Simulation summary

With r2SCAN, we obtain for Li4PdCdGe2 (P-4m2) a bulk modulus B of 61 GPa.
With r2SCAN+rVV10, harmonic, we obtain for RbOH·2H$_2$O (P4mm) a lowest Γ-point optical phonon frequency (r2SCAN, negative if imaginary) of 89 1/cm, a highest optical phonon frequency at the Gamma point calculated with r2SCAN without LO/TO splitting of 3799 1/cm, a minimum r2SCAN phonon frequency at cell-doubling zone-boundary points (negative if imaginary) of 47 1/cm, a most negative vibrational frequency with the r2SCAN meta-GGA (0 if all frequencies are real) of 0 1/cm, a highest frequency in the r²SCAN phonon dispersion of 3800 1/cm and a ⟨ω$_{ph}$⟩ (r2SCAN) of 1048 1/cm.
With r2SCAN+U, we obtain for nickel platinum oxide (NiPtO$_3$) (Cmmm) a net magnetization of 0.00 μ_B/atom.
When CuO (C2/c) is measured, the density is 6.49 g/cm³ and the cohesive energy is 744.8 kJ/mol (298 K). With r2SCAN, we obtain for CuO (P42/mmc) a density of 6.14 g/cm³ and a cohesive energy of 4.13 eV atom⁻¹.
With r2SCAN, we obtain for ordered EuGa$_{0.5}$Al$_{1.5}$ (R$\bar{3}$m) a formation energy per atom of -0.47 eV atom⁻¹.
With r2SCAN, we obtain for Ni3Co2Ce (Cmmm) a calculated bandgap energy of 0.00 eV.
With r2SCAN, we obtain for TiP-type hafnium phosphide a formation energy per atom of -1.44 eV atom⁻¹.
With r2SCAN, we obtain for Cs$_4$PtCN$_2$ (Cm) a density of 5.01 g/cm³, a decomposition energy ΔE$_d$ (compound minus competing phases) of 30 meV/atom and a cohesive energy of 3.56 eV atom⁻¹.